{"compound": "Cd3BeS4", "space_group": "I-42m, No. 121", "method": "r2SCAN meta-GGA", "bulk modulus K [GPa]": 68}
{"compound": "Ba2CuSi", "space_group": "Amm2", "method": "r2SCAN meta-GGA", "bulk modulus K [GPa]": 33}
{"compound": "CaZnO2", "space_group": "Pnma, No. 62", "method": "r2SCAN+rVV10", "bulk modulus K [GPa]": 121}
{"compound": "Ba3NiTa2O9", "space_group": "P-3m1", "method": "r2SCAN+U", "bulk modulus K [GPa]": 154}
{"compound": "MgTa2N3", "space_group": "Immm", "method": "r2SCAN meta-GGA", "bulk modulus K [GPa]": 293}
{"compound": "Ni5Zn2Si", "space_group": "Cmmm, No. 65", "method": "r2SCAN meta-GGA", "bulk modulus K [GPa]": 196}
{"compound": "SrGa3Ge", "space_group": "I4mm, No. 107", "method": "r2SCAN+rVV10", "bulk modulus K [GPa]": 60}
{"compound": "NiPdGe2", "space_group": "Pmc21", "method": "r2SCAN meta-GGA", "bulk modulus K [GPa]": 143}
{"compound": "Ba3Hf2O7", "space_group": "I4/mmm", "method": "r2SCAN+U", "bulk modulus K [GPa]": 135}
{"compound": "Ti6PtZn", "space_group": "Pm-3, No. 200", "method": "r2SCAN meta-GGA", "bulk modulus K [GPa]": 138}
{"compound": "Y7HfSi8O28", "space_group": "P1", "method": "r2SCAN meta-GGA", "bulk modulus K [GPa]": 146}
{"compound": "YSc3Ni4", "space_group": "P21/m", "method": "r2SCAN meta-GGA", "bulk modulus K [GPa]": 94}
{"compound": "FeCoB", "space_group": "Fmmm", "method": "r2SCAN meta-GGA", "bulk modulus K [GPa]": 264}
{"compound": "BaCu2Zn3", "space_group": "Cmcm, No. 63", "method": "r2SCAN+rVV10", "bulk modulus K [GPa]": 70}
{"compound": "Ti4RuHg", "space_group": "P4/mmm", "method": "r2SCAN meta-GGA", "bulk modulus K [GPa]": 134}
{"compound": "Cd4MnTe4Se", "space_group": "I-4", "method": "r2SCAN+rVV10", "bulk modulus K [GPa]": 45}
{"compound": "Cd15CrSi16N32", "space_group": "P1, No. 1", "method": "r2SCAN meta-GGA", "bulk modulus K [GPa]": 191}
{"compound": "BiCd2SbO6", "space_group": "R3, No. 146", "method": "r2SCAN meta-GGA", "bulk modulus K [GPa]": 142}
{"compound": "Sc3InS6", "space_group": "R3, No. 146", "method": "r2SCAN+rVV10", "bulk modulus K [GPa]": 89}
{"compound": "FeIn3", "space_group": "P42/mnm, No. 136", "method": "r2SCAN+rVV10", "bulk modulus K [GPa]": 70}
{"compound": "Ca2GaSi", "space_group": "Amm2, No. 38", "method": "r2SCAN meta-GGA", "bulk modulus K [GPa]": 49}
{"compound": "Zr2Co3Ga", "space_group": "P63/mmc, No. 194", "method": "r2SCAN meta-GGA", "bulk modulus K [GPa]": 144}
{"compound": "Mg2Pd", "space_group": "Fd-3m", "method": "r2SCAN meta-GGA", "bulk modulus K [GPa]": 75}
{"compound": "magnesium niobate", "space_group": "P21/c, No. 14", "method": "r2SCAN meta-GGA", "bulk modulus K [GPa]": 155}
{"compound": "Fe7Au", "space_group": "Im-3m", "method": "r2SCAN meta-GGA", "bulk modulus K [GPa]": 173}
{"compound": "KCuSn3", "space_group": "I4mm, No. 107", "system": "non-spin-polarized", "method": "r2SCAN+rVV10", "bulk modulus K [GPa]": 49}
{"compound": "Hg2CdTe3", "space_group": "Cc, No. 9", "method": "r2SCAN meta-GGA", "bulk modulus K [GPa]": 40}
{"compound": "rynersonite (calcium metatantalate)", "method": "r2SCAN meta-GGA", "bulk modulus K [GPa]": 141}
{"compound": "TaNiB", "space_group": "Cmcm, No. 63", "method": "r2SCAN meta-GGA", "bulk modulus K [GPa]": 273}
{"compound": "SmMnB4", "space_group": "Pbam, No. 55", "method": "r2SCAN meta-GGA", "bulk modulus K [GPa]": 179}
{"compound": "MgCd2ZnSe4", "space_group": "I-42m, No. 121", "method": "r2SCAN+rVV10", "bulk modulus K [GPa]": 56}
{"compound": "rubidium lithium molybdate", "space_group": "Cc, No. 9", "method": "r2SCAN+rVV10", "bulk modulus K [GPa]": 26}